First-principles data

We ran DFT-r2SCAN on Ta17Se3S4 (space group C2/m) and found that its mass density is 13.11 g/cc, its decomposition energy ΔE_d (compound minus competing phases) is 64 meV per atom, its crystal binding energy relative to isolated atoms is 6.95 eV atom⁻¹ and its electronic DOS g(E_F) is 0.52 per eV per atom.
We ran DFT-r2SCAN on Mo₃Ge₂Si₄ (space group I4/mmm, tetragonal) and found that its mass density is 7.23 g/cc, its decomposition energy ΔE_d (compound minus competing phases) is 32 meV per atom, its crystal binding energy relative to isolated atoms is 5.14 eV atom⁻¹ and its electronic DOS g(E_F) is 0.07 per eV per atom.
When LiGe₁₀MoTe₈Se₄ (space group Cm, monoclinic) is calculated with r2SCAN+rVV10, the mass density is 5.95 g/cc, the decomposition energy ΔE_d (compound minus competing phases) is 109 meV per atom, the crystal binding energy relative to isolated atoms is 3.45 eV atom⁻¹ and the electronic DOS g(E_F) is 0.00 per eV per atom.
When Sc13Ge16 (space group Cmmm) is calculated with DFT-r2SCAN, the mass density is 5.12 g/cc, the decomposition energy ΔE_d (compound minus competing phases) is 39 meV per atom, the crystal binding energy relative to isolated atoms is 4.71 eV atom⁻¹ and the electronic DOS g(E_F) is 0.46 per eV per atom.
We ran DFT-r2SCAN on VCrFeCo₃ (space group P3m1, trigonal) and found that its mass density is 7.92 g/cc, its decomposition energy ΔE_d (compound minus competing phases) is 63 meV per atom, its crystal binding energy relative to isolated atoms is 4.56 eV atom⁻¹ and its electronic DOS g(E_F) is 0.44 per eV per atom.
When In₁₂Ga₁₁Ge₂P₂₃ (space group Amm2, orthorhombic) (no spin) is calculated with r2SCANh, the mass density is 4.54 g/cc.
When ScSiTe (space group P4/nmm, tetragonal) (no spin) is calculated with DFT-r2SCAN, the mass density is 5.16 g/cc, the crystal binding energy relative to isolated atoms is 4.43 eV atom⁻¹ and the electronic DOS g(E_F) is 0.465 per eV per atom.
When U₃V₂O₁₁(SeO₄)₃ (space group C2, monoclinic) is calculated with r2SCAN+D4, the mass density is 4.92 g/cc and the decomposition energy ΔE_d (compound minus competing phases) is 29 meV per atom.
When K3GePo3 (space group C2/c) is calculated with r2SCAN+rVV10, the mass density is 5.00 g/cc, the decomposition energy ΔE_d (compound minus competing phases) is -23 meV per atom and the crystal binding energy relative to isolated atoms is 2.81 eV atom⁻¹.
We ran DFT-r2SCAN on CuAsF₆ (space group C2/m, monoclinic) and found that its mass density is 3.80 g/cc, its decomposition energy ΔE_d (compound minus competing phases) is 98 meV per atom and its crystal binding energy relative to isolated atoms is 3.48 eV atom⁻¹.
We ran DFT-r2SCAN on HfTaN3 (space group R3c) and found that its mass density is 11.09 g/cc, its decomposition energy ΔE_d (compound minus competing phases) is 39 meV per atom and its crystal binding energy relative to isolated atoms is 7.25 eV atom⁻¹.
When 1T-NbTe₂ is calculated with optB86b-vdW, the mass density is 7.29 g/cc, the decomposition energy ΔE_d (compound minus competing phases) is 42 meV per atom and the electronic DOS g(E_F) is 0.73 per eV per atom. Measurements on NbTe2 (hexagonal) find a density of 7.62 g/cm³.
When Mn₆Sn₂B (space group P6̄2m, hexagonal) is calculated with DFT-r2SCAN, the mass density is 7.16 g/cc, the decomposition energy ΔE_d (compound minus competing phases) is 106 meV per atom, the crystal binding energy relative to isolated atoms is 3.60 eV atom⁻¹ and the electronic DOS g(E_F) is 0.43 per eV per atom.
When ordered Ba₀.₇₅Sr₀.₂₅Te₀.₅Se₀.₅ (space group R3̄m, rhombohedral) is calculated with r2SCAN+rVV10, the mass density is 5.00 g/cc, the decomposition energy ΔE_d (compound minus competing phases) is 32 meV per atom and the crystal binding energy relative to isolated atoms is 4.60 eV atom⁻¹.
When WPt₃ (space group R3̄m, rhombohedral) is calculated with DFT-r2SCAN, the mass density is 20.74 g/cc, the crystal binding energy relative to isolated atoms is 6.38 eV atom⁻¹ and the electronic DOS g(E_F) is 0.934 per eV per atom.
When CsRh₄Ge₃ (space group P4/mmm, tetragonal) is calculated with r2SCAN+rVV10, the mass density is 7.56 g/cc, the decomposition energy ΔE_d (compound minus competing phases) is 47 meV per atom, the crystal binding energy relative to isolated atoms is 4.97 eV atom⁻¹ and the electronic DOS g(E_F) is 0.24 per eV per atom.